1. the gas-phase reaction Si(NMe2)3(SMe) → Si(NMe2)3 + SMe: PBE0-D3(BJ) d_reactant(Si-S), leaving ligand 2.150 angstrom, total Wiberg-Mayer bond order to the leaving ligand 0.86, relaxed stretching force constant of the bond being broken 215 N/m, atoms-in-molecules (AIM) charge on the leaving ligand in the reactant -0.72 e, non-ZPE-corrected dissociation energy to fragments in their unrelaxed geometries 386 kJ/mol
2. gas-phase reaction Si(OMe)3(SH) → Si(OMe)3 + SH: PBE0-D3(BJ) d_reactant(Si-S), leaving ligand 2.126 angstrom, total Wiberg-Mayer bond order to the leaving ligand 0.92, relaxed stretching force constant of the bond being broken 246 N/m, atoms-in-molecules (AIM) charge on the leaving ligand in the reactant -0.71 e, non-ZPE-corrected dissociation energy to fragments in their unrelaxed geometries 411 kJ/mol